Simulation summary

| crystal | theory | boundary energy [J/m²] | excess volume [Å] |
|---|---|---|---|
| Cu Σ3(111) grain boundary (structure 2) | PET-MAD (a learned potential) | 0.0978 | 0.0115 |
| (10-15) GB in Ru (model 2) | PET-MAD (a learned potential) | 1.69 | 0.268 |